According to r2SCAN with HSE06 band edges, the interface between Hf₃Zr and a-ZrO₂ (remark: a learned potential made the glass; doubtful) has a ΦBp of 4.205 eV. At the r2SCAN+rVV10 level, CdSe(101̄0) [P6₃mc] grown on GaS(0001) [P6₃/mmc] shows a work per unit area to separate the interface into two free surfaces of 0.18 J/m2, a smallest cross-interface atomic separation of 3.36 angstrom and an interfacial dipole of 0.15 eV. According to r2SCAN+rVV10, the Ti(0001)–CaO(110) (rock salt structure) interface has a film–substrate separation of 2.27 angstrom. According to r2SCAN+rVV10, MnIr(112) [P4/mmm] grown on UN₂(110) [Fm3̄m] (remark: this method failed a lab check: work of separation) has a work per unit area to separate the interface into two free surfaces of 3.26 J/m2. At the r2SCAN level, the interface between Pb₃Ir and a-Al₂O₃ (remark: a learned potential made the glass; this method failed a lab check: effective work function on HfO₂) shows an eWF of 4.076 eV. According to a dielectric-dependent hybrid with spin–orbit coupling, a LaInO₃/PbHfO₃ heterostructure on LaInO₃(001) (remark: this method failed a lab check: barrier for electrons) has a conduction band step from LaInO₃ to PbHfO₃ of -0.796 eV. According to r2SCAN with hybrid band edges, the a-Nb₀.₅Y₀.₅O₁.₇₁N₀.₁₉/AlGaAs₂ heterojunction (remark: a learned potential made the glass; this method failed its lab check) has a conduction band step from AlGaAs₂ to Nb₀.₅Y₀.₅O₁.₇₁N₀.₁₉ of 0.143 eV and a valence band step from Nb₀.₅Y₀.₅O₁.₇₁N₀.₁₉ to AlGaAs₂ of 2.723 eV. According to r2SCAN+rVV10 with HSE06 band edges, a CrB₄(100) [Pnnm]/Nd₂O₂Se(011̄1) [P3̄m1] Schottky contact (remark: this method failed a lab check: a barrier's change between two metals on one substrate; 4f levels left out) has a ΦBn of 0.93 eV and a ΦBp of 2.06 eV. According to r2SCAN with HSE06 band edges, the interface between largely disordered AlTl and a-HfO₂, with 4.5 O/nm² at the interface (remark: a learned potential made the glass; doubtful) has a ΦBp of 4.253 eV. At the r2SCAN+rVV10 level, MnS(100) [Fm3̄m] grown on InAs(110) [F4̄3m] shows a work per unit area to separate the interface into two free surfaces of 0.38 J/m2, a smallest cross-interface atomic separation of 2.84 angstrom and an interfacial dipole of 0.20 eV. At the r2SCAN+rVV10 level, NiAs(101̄0) [P6₃/mmc] grown on RuGa₂(111) [Fddd] (remark: this method failed a lab check: work of separation) shows a work per unit area to separate the interface into two free surfaces of 2.23 J/m2. According to r2SCAN+rVV10, the Nb(110)–BaO-ended BaTiO₃(001) (cubic perovskite structure) interface (remark: the interface didn't stay intact; this method failed a lab check: a work of adhesion's change between two substrates) has a reversible work per unit area to separate the interface into two free surfaces of 1.10 J/m2, a W_adh (upper limit 2 × metal surface energy) of 1.10 J/m2 and a contact angle θ of 124 degrees.